Computed values

We ran PBE0-D3(BJ) on r²SCAN+rVV10 geometries on the reaction Al-N + H2 → Al-H + H-N of one molecule with one Al-N bond in Al3O3N (amorphous) (at one 1.89 Å bond picked as typical, with the attacked Al bonded to 1 O and 3 N, and the leaving N to 4 Al at angles of 82°, 88° and 114° to the bond) (remark: not checked against measurements; a learned potential made the glass; the search is unsure in glasses with a metal) and found that its energy of the molecule beside the bond before it reacts (relative to the free gas and the empty glass) is 1.93 eV.
When the reaction Si-Si + HCl → Si-Cl + H-Si of one molecule with one Si-Si bond in amorphous Si40O70 cell representing SiOₓ at x = 1.75 (at one 2.34 Å bond picked as typical, with the attacked Si bonded to 3 O and 1 Si, and the leaving Si to 3 O and 1 Si at angles of 102°, 115° and 120° to the bond) is calculated with rev-vdW-DF2 on r²SCAN+rVV10 geometries (remark: not checked against measurements; the glass is a bond-switching model), the energy of the molecule beside the bond before it reacts (relative to the free gas and the empty glass) is -0.15 eV.